DFT results

## thermal ALD of Rh on Rh(111) using RhH(CO)4 and O2, doses: 10 Pa for 2 s then 100 Pa for 10 s, with 5 s purges
a mean-field microkinetic model on optB88-vdW//rev-vdW-DF2 (worse than guessing on published processes) results
remark: this model missed its lab check; the model has no sink for the precursor's carbon, so any that stays limits growth; unlimited, CVD-like growth from an endless supply of gas
net Rh growth per cycle at 100 °C: 27 atoms/nm²
net Rh growth per cycle at 200 °C: 16000 atoms/nm²
net Rh growth per cycle at 300 °C: 150000 atoms/nm²
net Rh growth per cycle at 400 °C: 140000 atoms/nm²